First-principles data

| crystal | symmetry | theory | remark | ΔH_f [eV/atom] | experimental value |
|---|---|---|---|---|---|
| cadmium aluminate | #111 | RPA@r2SCAN | - | -2.63 | CdAl2O4 (cubic): formation enthalpy -1916.9 kJ/mol (298 K) |
| MgCd7Te8 | #156 | rSCAN | doubtful: it includes the strain energy of another functional's geometry | -0.61 | - |
| Pb2Sn2Se2TeS | #8 | rSCAN | doubtful: it includes the strain energy of another functional's geometry | -0.48 | - |
| NaLi3ZrSe4 | #215 | PET-OMat-S+D3(BJ) (machine-learned potential) | - | -1.19 | - |
| BiSb3Te6 | #6 | DFT (LDA) | - | -0.14 | - |
| SnPbGe2Si2 | #2 | vdW-DF2 | doubtful: it includes the strain energy of another functional's geometry | 0.24 | - |
| Na2ScInBr6 | #146 | DFT-r2SCAN | - | -1.75 | - |
| cadmium orthogermanate | #121 | DFT-HSE06 | - | -1.39 | - |
| ZrHgSe2 | R3m | DFT-PBEsol | - | -0.96 | - |
| CuSbSn | F-43m | r2SCAN+D3(BJ) | doubtful: it includes the strain energy of another functional's geometry | 0.12 | - |
| Ga5PAs4 | #119 | TM | - | -0.31 | - |
| MgIr2In | #225 | DFT-r2SCAN | - | -0.34 | - |
| potassium cyanide | #9 | DFT (LDA) | - | -0.25 | KCN (Fm-3m): formation enthalpy -113 kJ/mol (298 K) |
| La6AsP3Se2 | #5 | DFT-r2SCAN | - | -2.04 | - |
| LaAuAs | #194 | SevenNet-l3i5 (machine-learned potential) | doubtful: it relaxed to a cell whose proportions differ from the given one's by over 8% | -1.06 | - |
| Ca5SSe4 | #71 | DFT-r2SCAN | - | -2.34 | - |
| L12 AgCu3 | - | optB88-vdW | - | 0.08 | - |
| NbMoSSe3 | #156 | rVV10 | - | -0.79 | - |
| ZnGa2SnN4 | #82 | DFT-PBEsol | - | -0.33 | - |
| GaAlPSb | #25 | PET-MAD-S 1.6 (machine-learned potential) | - | -0.36 | - |
| Fr2Na3I3Cl2 | Cm | PET-MAD-S 1.6 (machine-learned potential) | - | -1.83 | - |
| NbTa2W3 | #38 | TPSS | doubtful: it includes the strain energy of another functional's geometry | -0.07 | - |
| Cs2Ge2O3 | #166 | MACE-MPA-0 (machine-learned potential) | - | -1.50 | - |
| Ca2LaBiO6 | #148 | DFT-r2SCAN | - | -2.58 | - |